Calculated properties

| formula | space group | method | remark | mixing enthalpy with respect to I4mm GdCoSi3 and I4mm GdCoPb3 [meV/atom] |
|---|---|---|---|---|
| Gd2Co2Pb5Si | Amm2 | PET-OMat-S (machine-learned potential) | doubtful: the cell and its end members may not have kept one structure | 81.80 |